Computed values

At the GGA-PBEsol level, Ti₂NbB₄ in No. 25 shows a magnetization M of 0.0 μB per atom.
According to r²SCAN, Mg₃Rh₄As in No. 123 has a magnetization M of 0.0 μB per atom.
According to r²SCAN, ScIrGe in No. 46 has a magnetization M of 0.0 μB per atom.
At the r²SCAN level, Zr3Mo3BP2 in P-62m shows a magnetization M of 0.0 μB per atom.
According to HSE, RbScO₂ in No. 122 has a magnetization M of 0.0 μB per atom.
At the r²SCAN+rVV10 level, Ta₃RhH in No. 40 shows a magnetization M of 0.0 μB per atom.
At the r²SCAN level, Ac4Pt3 in I-43d shows a magnetization M of 0.0 μB per atom.
At the r²SCAN+rVV10 level, ScAlNb₂N₄ in No. 164 shows a magnetization M of 0.0 μB per atom.
According to GGA-PBEsol, YRuSi in No. 62 has a magnetization M of 0.0 μB per atom.
According to GGA-PBEsol, AgTeSe in P-3m1 has a magnetization M of 0.0 μB per atom.
At the r²SCAN level, Mg₃Ti₅C₂O₄ in No. 156 (remark: the magnetic order is undecided) shows a magnetization M of 0.0 μB per atom.
At the r²SCAN+rVV10 level, MgCuZn in No. 194 shows a magnetization M of 0.0 μB per atom.